crystal & case & theory & remark & initial-state gallium 1s core-electron binding energy minus its mean value in the film without defects [eV] & initial-state Ga 1s core-level binding energy shift relative to the same atom in the defect-free structure [eV] \\
\hline
amorphous InGaZnO4 quenched at 270 K/ps & Ga atom (bonded to 4 O; 3.34 Å from the defect) at an O vacancy holding one H (charge -1; as H on metal; the missing O was bonded to 2 In and 1 Zn; nearest metals In at 1.9 Å, In at 2.0 Å, In at 2.6 Å, Ga at 3.2 Å and Ga at 3.3 Å) & r2SCAN meta-GGA & not checked against measurements; a learned potential made the glass; metals trap two of the electrons, and in HSE06 such forms are almost never as stable as charge +1; includes a lasting rearrangement of the glass; without the cell's charged background, about 0.2 eV higher per unit of positive charge; with the core hole its sign may differ & 0.09 & 0.10 \\